Simulation summary

r2SCAN+rVV10 predicts that Ti2IrPtSi4 [Pm] (-0.5% uniaxial strain along [010]) has an average DOS within approximately ±0.2 eV of the Fermi level of 0.410 states/eV per atom.
AM05 predicts that fluorite-type In2Au has an average DOS within approximately ±0.2 eV of the Fermi level of 0.345 states/eV per atom and a mean magnitude of the group velocity on the Fermi surface of 11.79 10⁵ m/s.
PBEsol gives LaPd5 [P6/mmm] an average DOS within approximately ±0.2 eV of the Fermi level of 0.828 states/eV per atom, a Voigt–Reuss–Hill shear modulus of 54.16 GPa, an isotropic Young's modulus in the Voigt–Reuss–Hill (VRH) scheme of 145.0 GPa, an elastic stiffness constant C11 of 217.8 GPa, an elastic stiffness constant C12 of 120.2 GPa and an elastic stiffness constant C13 of 107.9 GPa.
AM05 gives rhombohedral SnSiGe2 [R-3m, rhombohedral] ((0001) plane strained biaxially by +0.75%) an average DOS within approximately ±0.2 eV of the Fermi level of 0.186 states/eV per atom.
WC gives YLuPBi [R3m] an average DOS within approximately ±0.2 eV of the Fermi level of 0.278 states/eV per atom and a mean magnitude of the group velocity on the Fermi surface of 5.766 10⁵ m/s.
r2SCAN predicts that tetragonal Fe2LaP2 [I4/mmm, tetragonal] (ε_biax = +1.6% in the (001) plane, all other strains zero) has an average DOS within approximately ±0.2 eV of the Fermi level of 0.676 states/eV per atom.
PBE gives orthorhombic HfTi2CN2 [Immm, orthorhombic] (P = 8 GPa) an average DOS within approximately ±0.2 eV of the Fermi level of 0.325 states/eV per atom.
LDA gives trigonal SnVS2Se2 [P3m1, trigonal] ((0001) plane strained biaxially by +1.6%) an average DOS within approximately ±0.2 eV of the Fermi level of 0.502 states/eV per atom, a spin polarisation of the electronic states near the Fermi level of 83.78 % and a largest atomic spin magnetic moment of 1.116 Bohr magnetons.